Computed values

At the DFT (r2SCAN) level, a Zn atom (bonded to 4 O; 3.81 Å from the defect) at an O vacancy (charge +2; the missing O was bonded to 1 Ga and 2 Zn; nearest metals Zn at 2.0 Å, Zn at 2.0 Å, Ga at 2.6 Å, Ga at 2.9 Å and In at 3.7 Å) in amorphous InGaZnO4 (remark: not checked against measurements; a learned potential made the glass; includes a lasting rearrangement of the glass; without the cell's charged background, about 0.2 eV higher per unit of positive charge; with the core hole its sign may differ) shows an initial-state Zn 1s binding-energy shift (relative to its element's mean in the defect-free film) of 0.25 eV and an initial-state Zn 1s binding-energy shift (relative to the same atom without the defect) of -0.26 eV.